[TASK on r2SCAN geometries] GaSb (F-43m) with Be on 1.56% of the Ga sites (2.7×10²⁰ cm⁻³), periodic array of neutral dopants, at the undoped r2SCAN+rVV10 lattice, no spin-orbit coupling (remark: not checked against measurements): impurity scattering potential for holes (rms matrix element times cell volume) at q = 0.45 Å⁻¹ and 0.22 eV from the valence band edge = 27 eV Å³
[r2SCAN] monoclinic HfO₂ (P2₁/c, no. 14), (Sc_Hf + F_O) complex, charge 0, on the O site with 3 Hf at 2.04 to 2.14 Å, atom: F with 2 Hf at 2.13 to 2.25 Å, 1 Sc at 2.19 Å and 4 O at 2.52 to 2.76 Å, part of the defect: net Bader charge on F in the ground state = -0.79 e
[r2SCAN+rVV10] bare CaO(100), ligand transfer O* + CCl4 → O-CCl3* + Cl*, which hands Cl to a top Ca atom (originally bonded to 5 O), 1.37 nm² cell: length of the newly formed Cl-Ca bond in the product = 2.84 Å, length of the newly formed C-O bond in the product = 1.27 Å
[r2SCAN with semicore states] amorphous 4:1:1 indium-gallium-zinc oxide, In atom (bonded to 5 O at 2.06 to 2.52 Å), defect-free, melt-quenched sample 6 (remark: such values missed their lab check, which had only other elements; a learned potential made the glass): C_Q (e²qQ/h) of ¹¹⁵In = -225 MHz
[binary-encounter-Bethe (BEB) theory on Hartree-Fock orbitals with an ωB97M-V threshold] gaseous GeMe2I2, name: diiododimethylgermane (remark: this method missed its lab check): total electron ionization (EI) cross-section maximum = 19.3 Å²
[HSE06] θ-Al₂O₃, (F_O + F_O) complex, charge -1, spin 1/2, on the O site with 3 Al at a mean 1.83 Å and the O site with 3 Al at a mean 1.79 Å, about C1 symmetry, nucleus: F with 2 Al at 1.81 to 1.82 Å, part of the defect, 3.0 Å from the atom with the most spin: integrated spin magnetization in the atom's Voronoi volume = 0.011 electrons, p-orbital spin population in the atom's PAW sphere = 0.002 electrons
[r2SCAN+rVV10] a free-standing (100) film of 6 cation layers cut from β (C2/m) Ga2O3, indexed on a 12.2 × 3.0 × 5.8 Å cell, 2×1 cell, bare, doped with 1 In for Ga per 35 Å² cell, dopants in the second cation layer (remark: not checked against measurements): average effective coordination number of In = 5.9, average length of the bonds formed by indium = 2.126 Å, average Bader charge of In = 1.99 e, mean per-bond change in bond vector at large distances from the dopants = 0.00 Å
[HSE06 on r2SCAN geometries] glassy InGaZnO₄, O atom (bonded to 3 In; 3.06 Å from the defect) at interstitial H (charge -1; as H on metal; nearest metals In at 1.8 Å, In at 2.2 Å, Zn at 2.4 Å, Ga at 3.1 Å and Ga at 3.3 Å) (remark: such values missed their lab check; a learned potential made the glass; usually not the lowest form at this charge; includes a lasting rearrangement of the glass): electric quadrupole coupling constant C_Q of the O-17 nucleus = 5.16 MHz
[LDA] AbC AbC-stacked HfSSe/HfS₂ heterobilayer with HfSSe on top, ordered S-Hf-Se from the bottom, site order bottom to top, uppercase = anion, coherently strained layers (remark: not checked against measurements): valence band edge Ev relative to the vacuum above the top surface = -5.752 eV, CBM vs. vacuum (top surface) = -5.457 eV
[r2SCAN+rVV10] a single Ir adatom on Pt(100) (remark: functionals disagree on its spin): energy change upon incorporation by exchange with a surface atom = -0.343 eV
[RPBE//rev-vdW-DF2] reaction Ni(EtCp)2* → Ni(cyclo[C(CHCH3)CHCHCHCH])(EtCp)* + H* on Al/Ni-terminated NiAl(110) precovered with 1.8 CH3CH(CH2)CH3 per nm², slab cell with a surface area of 1.64 nm² (remark: the reactant is unbound in this method, so this means little): activation energy (Ea) relative to the adsorbed reactant state = 0.92 eV
[RPBE + harmonic transition-state theory on rescaled rev-vdW-DF2 geometries and vibrations] F in-diffusion at Al/Co-terminated CoAl(110), the most weakly bound atom of an adsorbed layer of 10.3 F atoms/nm² (7 per cell), with the others left on the surface, from its most stable site on the surface to that 2.15 to 4.3 Å deep (remark: not checked against measurements; magnetic, but relaxed without spin; metastable, as a structure with another adatom moved lies lower; the saddle leads to a state with another adatom moved): log10 of the rate coefficient in 1/s at 200 °C = -30.2, log10 of the rate coefficient in 1/s at 300 °C = -22.8, log10 of the rate coefficient in 1/s at 400 °C = -17.5
[HSE06-D3(BJ)//r2SCAN+rVV10] α-SiO₂ (cristobalite) (101) functionalized with 4.9 NH₂ groups per nm², etch step (*O)Si(OH)3 + H2O(g) → *OH + Si(OH)4(g) (H2O breaking the last Si-O back bond; once the site has reacted with 2 H2O), A_cell = 1.63 nm² (remark: r2SCAN+rVV10 missed its lab check on barriers; a lower path may exist; the surface is metastable, as it has a lower form): activation energy from the adsorbed state = 1.78 eV, TS energy relative to isolated reactants = 1.12 eV, Ea,rev (from adsorbed products) = 1.74 eV
[r2SCAN molecular dynamics] BN, B primary knock-on atom (PKA), hexagonal BN structure, atom with 3 N neighbours, 192 atoms at 0 K, lattice from r2SCAN+rVV10, recoil direction [-1 0.31 0.69 0.57] (47° from a bond), passing 0.8 Å from the N atom 4.0 Å along the path: peak displacement of the struck atom (11.9 eV recoil) = 1.30 Å, peak displacement of the struck atom (14.3 eV recoil) = 1.54 Å, peak displacement of the struck atom (17.2 eV recoil) = 1.90 Å, peak displacement of the struck atom (20.6 eV recoil) = 2.40 Å, peak displacement of the struck atom (22.6 eV recoil) = 2.71 Å, peak displacement of the struck atom (24.8 eV recoil) = 2.89 Å
[HSE06 on r2SCAN+rVV10 geometries] polar orthorhombic (Pca21) HfO2 with Gd on 6.25% of the cation sites and F on 3.12% of the anion sites, stress-free, one quasi-random Hf30Gd2O62F2 cell, lowest unconstrained path found for polarization reversal in 32 formula units (remark: not checked against measurements): ΔEsw (switching barrier) = 64.9 meV per formula unit
[HSE06] near-interface C_Si defect in SiO₂/4H-SiC(112̄0), d = 0.9 Å into 4H-SiC (interface 1), bonds to 3 C + 1 O (remark: one site in one model; one charge is only metastable; this method missed its lab check): defect level (+1/0) above EV of a-SiO₂ = 2.13 eV, EC − Et (+1/0, a-SiO₂) = 5.34 eV, -1/-2 CTL referenced to the 4H-SiC VBM = 3.42 eV, depth of the -1/-2 charge transition level below the conduction band edge of 4H-SiC = -0.28 eV, defect level (-1/-2) above EV of a-SiO₂ = 5.82 eV, EC − Et (-1/-2, a-SiO₂) = 1.65 eV
[r2SCAN] molybdenum-doped Zn₂SnO₄ (P₄₁₂₂) with Mo substituting on 3.12% of Zn sites (7.7×10²⁰ cm⁻³), supercell with periodic neutral dopants, first shell 6 O, lattice vectors of the undoped host (r2SCAN) (remark: not checked against measurements): difference in Fermi level depth in the conduction band (with SOC minus without, undoped host, rigid bands, equal electron count) = 0.000 eV
[HSE06] interstitial-type H defect near the interface of an orthorhombic Hf₀.₅Zr₀.₅O₂(100) layer on non-crystalline Al₂O₃, within amorphous Al₂O₃, 3.6 Å off interface 1, attached to 1 O in charge state q = +1, to 2 Al in charge state q = -1 (remark: one site in one model; a metastable level; this method missed its lab check): trap level Et(0/-1) referenced to EV of orthorhombic Hf₀.₅Zr₀.₅O₂ = 2.45 eV, (0/-1) transition level below the conduction band minimum of orthorhombic Hf₀.₅Zr₀.₅O₂ = 3.12 eV, defect level (0/-1) above EV of a-Al₂O₃ = 1.99 eV, EC − Et (0/-1, a-Al₂O₃) = 3.45 eV
[rev-vdW-DF2] clean Al(111), ordered monolayer of the carboxylic acid C11H5F17O2 (R-COOH → RCOO* + ½ H2, R = 1H,1H,2H,2H-perfluorodecyl) (remark: this kind of calculation missed its lab check): surface coverage that minimizes the energy per molecule (out of 2.42, 2.9 and 3.63) = 2.90 molecules/nm²
[r2SCAN+rVV10] tetragonal P4mm PbTiO₃(001) ferroelectric capacitor with Au(001) electrodes under short-circuit boundary conditions, film 16 cation planes thick, bottom/top terminal layers TiO₂/PbO, fcc Au electrodes adopting the film's in-plane lattice parameter, abrupt, single-domain, polarization directed toward the upper interface (remark: the same calculation in HSE06 missed its lab check; the electrode is strained by up to 5.7%): electron barrier height for polarization directed away from the interface = 1.20 eV, Φn (P pointing toward the interface) = 0.38 eV, Schottky barrier for holes ΦBp (P away from the contact) = 0.80 eV, p-type SBH (polarization into the interface) = 1.62 eV
[HSE06 ΔSCF on r2SCAN+rVV10 geometries] hydroxylated wurtzite ZnO(0001) (5.6 bridging OH/nm²), surface O atom (bonded to H and 2 Zn; 0.1 Å above the adsorbate-free surface's top heavy atom; one of 2 alike) beside the adsorbed product of the step O-H* + Hf(NMe2)4 → O-Hf(NMe2)3* + HNMe2, coverage 0.92 × 10¹⁴ cm⁻² (remark: its lab check passed, but had no case like this; the slab has an unscreened polarization field; the slab's own field lowers the top's lines by roughly 0.2 eV against the substrate's; the product may have lower forms): O 1s core-level binding energy (CLBE, from the surface's pre-adsorption vacuum level, aligned to one measured peak) = 533.91 eV, ΔBE(O 1s) vs. the substrate peak = 0.80 eV
[HISS] C dangling bond (backed by three Si) with added OH near the interface of Al2O3 on 4H-SiC(0001), at a depth of 1.1 Å in 4H-SiC, measured from interface 2 between its C face (0001̄) and Al₂O₃ (remark: one site in one model; the site was built around H, so may be tight; a lower structure may be missing; the passivant also bonds to other atoms; its depth differs with its charge; not checked against measurements): passivation reaction energy (negative if exothermic) exchanging atoms with O2 molecules and H2 molecules (Fermi level at mid-gap of 4H-SiC) = -2.45 eV, passivation energy ΔE_pass with H₂O as precursor and 1/2 H₂ as by-product (negative = exothermic), EF at midgap of 4H-SiC = 0.31 eV
[LAK on r2SCAN geometries] amorphous oxide of Ga and Zn in the atomic ratio 1:2, Zn atom (bonded to 4 O at 1.94 to 2.03 Å), defect-free, melt-quenched sample 4 (remark: such values missed their lab check; a learned potential made the glass; the sign means little, as η is near 1): ⁶⁷Zn C_Q = 15.9 MHz
[r2SCAN-D4//ωB97X-D3(BJ) (ωB97X-V for some structures)] ligand-exchange reaction WOF₄ + SiH₃N(CH₃)₂ → WO(N(CH₃)₂)F₃ + SiH₃F in the gas phase (remark: not checked against measurements): singlet TS enthalpy relative to isolated reactants (T = 298 K) = -23.7 kJ/mol
[ωB97M(2) with measured sublimation enthalpies and rev-vdW-DF2's formation energy of the solid] balanced reaction MoCl₅(g) + 9/2 SiH₃N(CH₃)₂(g) → MoSi₂(s) + 9/2 CH₃NCH₂(g) + 5/2 SiCl₂(g) + 9 H₂(g) (remark: the same calculation in ωB97M-V missed its lab check): enthalpy of reaction at 298 K = 3.84 eV
[LAK on r2SCAN geometries] amorphous oxide of In and Zn in the atomic ratio 1:1, O atom (bonded to 2 In and 2 Zn; 3.89 Å from the defect) at interstitial H (charge -1; as a hydroxyl; nearest metals Zn at 2.6 Å, Zn at 2.6 Å, In at 2.7 Å, In at 2.7 Å and Zn at 3.0 Å) (remark: such values missed their lab check; a learned potential made the glass; it may ionize in a larger cell; metals trap two of the electrons, and in HSE06 such forms are almost never as stable as charge +1; includes a lasting rearrangement of the glass; the sign means little, as η is near 1): electric quadrupole coupling constant C_Q of the O-17 nucleus = 2.36 MHz
[r2SCAN] AlInP₂ (P4̄m2, no. 115), Agᵢ: Bader charge on Ag for defect charge state q = +1 = 0.14 e, Bader charge on Ag for defect charge state q = -1 = 0.00 e
[binary-encounter-Bethe (BEB) theory on G0W0 levels//ωB97X-D3(BJ)] gaseous C2H5, name: ethyl radical (remark: not checked against measurements): electron energy at the ionization cross section maximum = 72 eV
[harmonic transition-state theory on RPBE//rev-vdW-DF2] NH₂N* → NHN* + H* on Rh(100): log10(kf/s⁻¹) at 200 °C = 3.9, log10(kf/s⁻¹) at 300 °C = 5.3, log10(kf/s⁻¹) at 400 °C = 6.2, common logarithm of the rate constant of the back reaction in s⁻¹ per site, at 300 °C and unit coverages = 1.0
[HSE06 on r2SCAN+rVV10 geometries] polar orthorhombic (Pca21) ZrO₂ with Al on 12.5% of the cation sites and compensating vacancies on 3.12% of the O sites, with the dopants filling adjacent cation planes in turn, normal to the polar phase's b axis, stress-free conditions, Zr₂₈Al₄O₆₂ computational cell, 32 formula units reversing polarization by the lowest-barrier unconstrained path located (remark: the polar phase is strongly distorted): theoretical bandgap energy (at the transition state) = 5.20 eV
[binary-encounter-Bethe (BEB) theory on G0W0 levels//ωB97X-D3(BJ)] gaseous HNO, name: nitroxyl (remark: this method missed its lab check): total electron ionization (EI) cross-section maximum = 3.60 Å²
[LAK on r2SCAN geometries] substitutional Si_(1−x)S_x (Fd-3m, x = 3.12%, [S] = 1.5×10²¹ cm⁻³), periodic dopants in charge state q = 0, undoped lattice parameters from r2SCAN, w/o SOC (remark: not checked against measurements; its carriers are neither clearly free nor bound; the conduction band edge is ill-defined): energy shift on doping of the lowest component of the split conduction band minimum = -0.369 eV, lowest-sublevel spectral weight of the split conduction band minimum (CBM) = 57 %, ΔEC on doping, 2nd-lowest sublevel of the split edge = 0.211 eV, CB-edge spectral weight in the 2nd-lowest split level = 36 %